| crystal | space group | case | method | remark | result |
|---|---|---|---|---|---|
| Sn4TeS7 | P3m1 | +3% biaxial strain in the (0001) plane, other dimensions held | rVV10 | - | energy relative to the unstrained structure 17.37 meV atom⁻¹; average in-plane normal stress (+ tensile, − compressive) 3.463 GPa |
| InGaAl3Sb5 | R3m | -1.5% biaxial strain in the (0001) plane | PET-OMat-S (machine-learned potential) | - | energy relative to the unstrained structure 4.378 meV atom⁻¹; average in-plane normal stress (+ tensile, − compressive) -1.538 GPa |
| YSc4Ir5 | P4/mmm | +2.4% biaxial strain in the (001) plane | GGA-PBEsol | doubtful: the k-mesh, or the interpolation on it, may be too coarse | energy relative to the unstrained structure 15.49 meV atom⁻¹; average in-plane normal stress (+ tensile, − compressive) 4.681 GPa |
| ε1-Cu3Ge | Pmmn | [100] axis strained by +2%, remaining dimensions unchanged | PET-MAD-S 1.6 (machine-learned potential) | - | energy relative to the unstrained structure 2.732 meV atom⁻¹; uniaxial stress (+ tensile, − compressive) 3.442 GPa |
| Heusler AlNi2Ti | - | (001) plane strained biaxially by +1.6% | MEAM (force field) | - | energy relative to the unstrained structure 1.055 meV atom⁻¹; average in-plane normal stress (+ tensile, − compressive) 0.917 GPa |
| Co6Ga4LiZn | I4/mmm | biaxially strained by +1% in the (100) plane, cell otherwise fixed | SevenNet-l3i5 (machine-learned potential) | - | energy relative to the unstrained structure 2.386 meV atom⁻¹; average in-plane normal stress (+ tensile, − compressive) 3.150 GPa |
| AgCuGaInSe4 | I-4 | biaxially strained by +3% in the (100) plane, cell otherwise fixed | GGA-PBEsol | - | energy relative to the unstrained structure 16.25 meV atom⁻¹; average in-plane normal stress (+ tensile, − compressive) 3.462 GPa |
| Y2Zr2O7 | Fd-3m | +3.6% uniaxial strain along [001], other dimensions held | r²SCAN | - | energy relative to the unstrained structure 15.74 meV atom⁻¹; uniaxial stress (+ tensile, − compressive) 10.84 GPa |
| chalcopyrite As2SnZn | - | (001) plane strained biaxially by +0.75% | GGA-PBEsol | - | energy relative to the unstrained structure 0.646 meV atom⁻¹; average in-plane normal stress (+ tensile, − compressive) 0.626 GPa |
| Bi4Hf5 | I4/m | (001) plane strained biaxially by +1.6% | MACE-MPA-0 (machine-learned potential) | - | energy relative to the unstrained structure 3.776 meV atom⁻¹; average in-plane normal stress (+ tensile, − compressive) 1.450 GPa |
| GeILaZn | R-3m | biaxially strained by +3.6% in the (0001) plane, cell otherwise fixed | rev-vdW-DF2 | - | energy relative to the unstrained structure 20.41 meV atom⁻¹; average in-plane normal stress (+ tensile, − compressive) 3.133 GPa |
| C6H8N10O10 | P-1 | +1.6% biaxial strain in the (010) plane, other dimensions held | rVV10 | - | energy relative to the unstrained structure 0.986 meV atom⁻¹; average in-plane normal stress (+ tensile, − compressive) 0.985 GPa |
| As3B2Ga | P6_3mc | biaxially strained by +1% in the (0001) plane, cell otherwise fixed | r²SCAN | - | energy relative to the unstrained structure 2.646 meV atom⁻¹; average in-plane normal stress (+ tensile, − compressive) 2.561 GPa |
| CsH2Rb | P4/mmm | biaxially strained by +2.4% in the (110) plane, cell otherwise fixed | PET-MAD-S 1.6 (machine-learned potential) | - | energy relative to the unstrained structure 3.275 meV atom⁻¹; average in-plane normal stress (+ tensile, − compressive) 0.808 GPa |
| TmMn2Ge2 | I4/mmm | +3% biaxial strain in the (110) plane | SevenNet-0 (machine-learned potential) | - | energy relative to the unstrained structure 17.62 meV atom⁻¹; average in-plane normal stress (+ tensile, − compressive) 5.438 GPa |
| Bi2Te3 | Fdd2 | (100) plane strained biaxially by -2% | GFN1-xTB (tight binding) | doubtful: it relaxed to a cell whose proportions differ from the given one's by over 8% | energy relative to the unstrained structure 3.612 meV atom⁻¹; average in-plane normal stress (+ tensile, − compressive) -1.005 GPa |
| PtSi2Ti | Pmmm | [010] axis strained by -3%, remaining dimensions unchanged | PET-MAD-S 1.6 (machine-learned potential) | doubtful: it relaxed to a cell whose proportions differ from the given one's by over 8% | energy relative to the unstrained structure 9.406 meV atom⁻¹; uniaxial stress (+ tensile, − compressive) -7.482 GPa |
| Co2Ti5 | C2/c | -2% [010] uniaxial strain | GGA-PBEsol | - | energy relative to the unstrained structure 0.680 meV atom⁻¹; uniaxial stress (+ tensile, − compressive) -1.413 GPa |
| Al4Ga2N3P3 | Cm | (100) plane strained biaxially by -2% | r²SCAN | - | energy relative to the unstrained structure 10.03 meV atom⁻¹; average in-plane normal stress (+ tensile, − compressive) -5.361 GPa |
| Hg4Se4TeZn | Imm2 | biaxially strained by +2% in the (001) plane, cell otherwise fixed | GGA-PBEsol | - | energy relative to the unstrained structure 7.180 meV atom⁻¹; average in-plane normal stress (+ tensile, − compressive) 1.970 GPa |
| Cl5Cs2In | P4/mmm | +0.5% [100] uniaxial strain | r²SCAN | - | energy relative to the unstrained structure 0.055 meV atom⁻¹; uniaxial stress (+ tensile, − compressive) 0.095 GPa |
| Rh6SbTa | P4/mmm | -3.6% [110] uniaxial strain | MACE-MPA-0 (machine-learned potential) | - | energy relative to the unstrained structure 22.93 meV atom⁻¹; uniaxial stress (+ tensile, − compressive) -14.12 GPa |
| CsCl-type AlIr | - | (111) plane strained biaxially by +0.75% | GGA-PBEsol | - | energy relative to the unstrained structure 2.239 meV atom⁻¹; average in-plane normal stress (+ tensile, − compressive) 3.497 GPa |
| AlBa2NbO6 | Fm-3m | biaxially strained by +2% in the (111) plane, cell otherwise fixed | SevenNet-l3i5+D3(BJ) (machine-learned potential) | - | energy relative to the unstrained structure 12.64 meV atom⁻¹; average in-plane normal stress (+ tensile, − compressive) 7.492 GPa |